crystal	symmetry	theory	result
orthorhombic Ni6P2Sr	Cmmm, No. 65	r²SCAN	E_form -0.5 eV atom⁻¹
hexagonal AuMnZn	P-62m, No. 189	r²SCAN	B0 110 GPa